When orthorhombic O5 Y2 Zr1 [Cmc2₁] is calculated with r²SCAN, the net magnetic moment μ is 0.00 μB per atom.